Within r2SCAN meta-GGA, BaSrTa2O6 (Fm-3m) is found to have a net magnetization of 0.00 μ_B/atom.
Within HSE06 hybrid DFT, Cd3AsI3 (Cm) is found to have a calculated smallest direct gap of 1.72 eV.